DFT results

TaRu (111)/OsP2 (101) by r2SCAN+rVV10 (remark: this method failed a lab check: work of separation) => work of separation 4.14 J/m²
Fm-3m Al(100) on I-4 ZnGa2Te4(100) by r2SCAN+rVV10 with HSE06 band edges (remark: this method failed a lab check: a barrier's change between two metals on one substrate) => electron barrier 0.675 eV, hole barrier 0.864 eV
F-43m LiZnN(110) on P21/c TaON(100) by r2SCAN+rVV10 => work of separation 1.81 J/m², shortest distance across 1.86 Å, interface dipole -1.54 eV
2D heterostructure BiOCl/SbI3 by HSE06 with r2SCAN's spin-orbit shift => calculated lower sheet's gap 2.42 eV, calculated upper sheet's gap 3.51 eV
Re (0001)/As2Se3 (010) interface by r2SCAN+rVV10 with HSE06 band edges (remark: this method failed a lab check: a barrier's change between two metals on one substrate) => electron barrier 1.00 eV, hole barrier 0.963 eV
Ni (111)/Ta-terminated ε-TaN-structured TaN (0001) interface by r2SCAN+rVV10 => work of separation 5.57 J/m², work of adhesion (at most twice the metal's surface energy) 4.94 J/m², contact angle 0 degrees, spacing 1.87 Å
PdTe2 (0001)/SnTe (111) by r2SCAN+rVV10 => shortest distance across 3.06 Å, interface dipole 0.561 eV
P4/nmm SnO(001) on P4/nmm BaHfN2(001) by r2SCAN+rVV10 with HSE06 band edges => valence offset (film less substrate) 0.0310 eV, conduction offset (film less substrate) -1.87 eV
Ir (001)/LaAlO3 (10−10) interface by r2SCAN+rVV10 => spacing 1.59 Å
NiB (111)/AlGaN2 (010) [wurtzite (10-10)] interface, fit 3 by r2SCAN+rVV10 with HSE06 band edges (remark: this method failed a lab check: a barrier's change between two metals on one substrate) => electron barrier 2.02 eV, hole barrier 2.37 eV
ZrIr3 (100)/CdZnTe2 (001) [zincblende (100)] by r2SCAN+rVV10 (remark: this method failed a lab check: work of separation) => work of separation 2.51 J/m²
hexagonal MoS2 (0001)/RuGa2 (001) by r2SCAN+rVV10 => work of separation 0.784 J/m², shortest distance across 2.44 Å, interface dipole 0.439 eV
C-type Pr2O3 (110)/BaMgF4 (010) junction by r2SCAN+rVV10 with HSE06 band edges (remark: 4f levels left out) => valence offset (film less substrate) 3.25 eV, conduction offset (film less substrate) -1.17 eV
BaSe (100)/Na2Se (110) by r2SCAN+rVV10 => work of separation 0.656 J/m², shortest distance across 2.98 Å, interface dipole -0.506 eV
Mo (110)–1L PtS2 interface by r2SCAN+rVV10 (remark: the sheet didn't stay whole) => unrelaxed work of separation 2.28 J/m², spacing 2.19 Å, work function of the contact 4.80 eV, change of vacuum level on adding the sheet 0.555 eV
I-42d CuInTe2(110) on I-42d ZnSnSb2(110) by r2SCAN+rVV10 => work of separation 1.10 J/m², shortest distance across 2.53 Å, interface dipole -0.00635 eV
cubic GeTe (100)/AgCl (100) junction by r2SCAN+rVV10 with HSE06 band edges => valence offset (film less substrate) 1.20 eV, conduction offset (film less substrate) -0.878 eV
AlP/GaP on GaAs0.8125P0.1875(001) by HSE06 with spin–orbit coupling => electron barrier from the first layer into the second 0.375 eV, hole barrier from the first layer into the second -0.620 eV, calculated first layer's gap 1.96 eV, calculated second layer's gap 1.72 eV [observed: the interface of AlP with GaP (zincblende): valence band offset = 0.55 eV (GaP's edge is the higher)]
ZnO [F-43m] by r2SCAN+rVV10 => work of adhesion to Ag(111) by r2SCAN+rVV10 1.13 J/m², energy of the interface with Ag(111) by r2SCAN+rVV10 1.40 J/m², wetting ratio with Ag(111) by r2SCAN+rVV10 0.48
cubic CdS (110)/ScAl3N4 (010) [wurtzite (11-20)] junction by r2SCAN+rVV10 with HSE06 band edges => valence offset (film less substrate) 0.402 eV, conduction offset (film less substrate) -2.53 eV
Cu (111)/YVO4 (110) interface by r2SCAN+rVV10 => spacing 1.99 Å
Sb3Al on amorphous ZrO2 by r2SCAN (remark: a learned potential made the glass; this method failed a lab check: effective work function on HfO₂) => effective work function 4.03 eV
GaGeSe [R-3m] by r2SCAN+rVV10 => volume 24 Å³ per atom
Fm-3m TiN(100) on F-43m TiPtSn(100), fit 2 by r2SCAN+rVV10 with HSE06 band edges (remark: this method failed a lab check: a barrier's change between two metals on one substrate) => electron barrier 0.681 eV, hole barrier 0.525 eV
CaFe2O4-type calcium gallate by HSE06 => complexity factor of the electrons in HSE06 1, electron mass in HSE06, in the lightest direction 0.29 mₑ, electron mass in HSE06, in the heaviest direction 0.37 mₑ, least vertical distance from the electrons' band to the next, near its edge, in HSE06 1.36 eV, assured complexity factor of the electrons in HSE06 1, assured density-of-states mass of the electrons in HSE06 0.32 mₑ
2D heterostructure PtTeS/WSeS by r2SCAN+rVV10 with HSE06 band edges => electron barrier from the lower sheet into the upper -1.20 eV
2D heterostructure PtSTe/MoxW1−xSe2 (x = 0.5) by r2SCAN+rVV10 with HSE06 band edges => electron barrier from the lower sheet into the upper -0.123 eV
ScAl3 (110)/Ge3N4 (10-10) by r2SCAN+rVV10 => shortest distance across 1.89 Å, interface dipole -0.252 eV
Fd-3m Ge(110) on I-42d CuInS2(110) by r2SCAN+rVV10 with HSE06 band edges => valence offset (film less substrate) 1.15 eV, conduction offset (film less substrate) 0.635 eV
F-43m BAs(110) on P-4m2 Ga2AsP(100) [zincblende (110)] by r2SCAN+rVV10 with HSE06 band edges => valence offset (film less substrate) 0.125 eV, conduction offset (film less substrate) 0.119 eV
TbMg (110)/cubic ZnS (110) interface by r2SCAN+rVV10 with HSE06 band edges (remark: this method failed a lab check: a barrier's change between two metals on one substrate; 4f levels left out) => electron barrier 0.813 eV, hole barrier 2.59 eV
2D heterostructure BiClTe/InSe by HSE06 with r2SCAN's spin-orbit shift => calculated lower sheet's gap 2.39 eV, calculated upper sheet's gap 1.54 eV